First-principles data

[DFT (r2SCAN)] HfAuAg (I4mm): ΔHf = -0.32 eV atom⁻¹
[DFT (PBEsol)] TaW4ZrN6 (P-6m2), constrained to the TaW4MoN6 lattice: average DOS within approximately ±0.4 eV of the Fermi level = 0.393 states/eV per atom
[OFR2] Ca5Au4Mg (P4/mmm) (remark: doubtful: it includes the strain energy of another functional's geometry): ΔHf = -0.61 eV atom⁻¹
[DFT (LDA)] As5P, freestanding sheet, under an in-plane biaxial strain of +3%: computed band gap Eg = 0.25 eV